Calculated properties

Q: What does RPBE give for Ni_1 on Ru(10-10) (remark: the same calculation in r2SCAN+rVV10 missed its lab check on metal adatoms; the program warned about an electronic state; the slab's magnetism may be an artefact)?
A: The adatom adsorption energy, E_ads = E(slab+atom) − E(slab) − E(atom) is -4.001 eV.